DFT results

With transition-state theory on HSE06-D3(BJ)//r²SCAN+rVV10, we obtain for the reaction O-H* + SiCl4 + MeNH2 → O-SiCl3* + MeNH2·HCl (first ligand exchange) on α-cristobalite SiO2(101) with 4.9 single silanols per nm² (1.63 nm² cell) (remark: r2SCAN+rVV10 missed its lab check on barriers) a log10 of the first-order rate constant in s⁻¹ for barrier crossing from the adsorbed state at 100 °C of 5.2, a log10 of the first-order rate constant in s⁻¹ for barrier crossing from the adsorbed state at 200 °C of 6.5, a log10 of the first-order rate constant in s⁻¹ for barrier crossing from the adsorbed state at 300 °C of 7.3 and a log10 of the first-order rate constant in s⁻¹ for barrier crossing from the adsorbed state at 400 °C of 7.8.
Calculations on the reaction Ge-H* + ZnEt2 → Ge-Et* + ZnHEt (ligand's swap with surface hydrogen) on H-covered Ge(100)-(2×1) at 1 ML (one H per dimer atom) (surface cell area 1.28 nm²) with transition-state theory on HSE06-D3(BJ)//r²SCAN+rVV10 (remark: not checked against measurements) yield a log₁₀ of the first-order rate constant for reaction from the adsorbed state, in s⁻¹, at 100 °C of -7.5, a log₁₀ of the first-order rate constant for reaction from the adsorbed state, in s⁻¹, at 200 °C of -3.4, a log₁₀ of the first-order rate constant for reaction from the adsorbed state, in s⁻¹, at 300 °C of -0.7 and a log₁₀ of the first-order rate constant for reaction from the adsorbed state, in s⁻¹, at 400 °C of 1.2.
Calculations on the etch step (*Si)SiF3 → *SiF + SiF2(g) (SiF2 leaving; once the site has reacted with 2 HF) on Si(110) surface with each topmost Si atom bonded to one H atom (1.25 nm² supercell) with transition-state theory on HSE06-D3(BJ)//r²SCAN+rVV10 (remark: r2SCAN+rVV10 missed its lab check on barriers; a lower path may exist) yield a base-10 logarithm of the rate constant k (s⁻¹) for crossing the activation barrier at 25 °C of -17.7, a base-10 logarithm of the rate constant k (s⁻¹) for crossing the activation barrier at 250 °C of -4.3 and a base-10 logarithm of the rate constant k (s⁻¹) for crossing the activation barrier at 600 °C of 2.9.